Computed values

Calculations on the third transition state of the Si-O cleavage reaction in the aqueous etching of SiO2 by HF (modeled with the Si(OSiH3)(OH)2-OSiH3 cluster) (6 further explicit waters, etchant at 1 mol/L, associative path; at this point: Si-O breaks) with B3LYP-D4/C-PCM yield a distance between the central Si and the leaving O of 2.221 Å and an imaginary frequency magnitude of 123 cm^-1.
With HSE06, we obtain for Cu_{Ga} in zincblende GaP [F-43m] (global-minimum configuration found for each charge state) (remark: not checked against measurements) a lowest principal elastic dipole moment at charge -1 and E_F = E_v (positive sign: defect expands the lattice) of -6.1 eV, an intermediate principal value of the force dipole tensor (elastic dipole, positive for dilation of the crystal) in the -1 charge state, E_F at the valence band top of -0.9 eV and a largest eigenvalue of the defect force-dipole tensor at charge -1, with the Fermi level at the valence band edge (positive when the defect expands the lattice) of -0.9 eV.
Calculations on Sc-doped monoclinic ZrO2 (P21/c) with Sc on 6.25% of cation sites and charge-compensating vacancies on 1.56% of O sites (on a (111) polar-phase template at -1% epitaxial strain, in its own energetically favored orientation, one Zr30Sc2O63 quasirandom configuration) with r2SCAN+rVV10 (remark: not checked against measurements; the monoclinic phase is strongly distorted) yield an energy relative to the polar o-phase (Pca2_1) film of 24.7 meV per formula unit.
With r2SCAN, we obtain for the C interstitial at the coincidence-lattice interface between Al3Sc(111) and Ti-terminated TiN(111) (A = 0.87 nm² per solute, coincidence lattice of 1:4 surface meshes, azimuthal rotation 0°, TiN strained by -3.4% and -3.4%) (remark: not checked against measurements; an idealized interface, with no sites tried inside the TiN) a ground-state-site segregation energy from an interstitial site in bulk Al3Sc (negative if energetically favourable) of -0.68 eV.